Calculated properties

We ran DFT (PBE) on cubic mercuric telluride [#216] and found that its formation energy is -0.16 eV/atom. In the lab, it shows a formation enthalpy of -33.89 kJ/mol.
We ran r²SCAN+rVV10 on HfZrS4 [P2/m] (remark: doubtful: it includes the strain energy of another functional's geometry) and found that its formation energy is -1.87 eV/atom.